Mg1 Ni1 Pt2 in Cmmm / r2SCAN / plasma frequency 5.93 eV / RMS Fermi velocity 5.70 ×10⁵ m/s / figure of merit ρ_0λ 8.90 ×10⁻¹⁶ Ω m² / minimum plasma energy ħω_p 5.51 eV / largest principal value of ω_p 6.45 eV / ρ_0λ along the best axis 7.33 ×10⁻¹⁶ Ω m²
Ca4 N4 Ru1 in P-1 / r2SCAN / mean net atomic charge of Ca from Bader analysis 1.40 e / mean net atomic charge of Ru from Bader analysis 0.88 e / mean net atomic charge of N from Bader analysis -1.62 e